DFT results

ωB97X-D3(BJ) predicts that the transition state of the gas-phase ligand metathesis of RuOF4 with SiCl4 yielding RuOClF3 and SiCl3F (singlet pathway) has a length of the developing silicon–fluorine bond of 2.15 Å and a Mayer bond order of the forming Si-F bond of 0.30.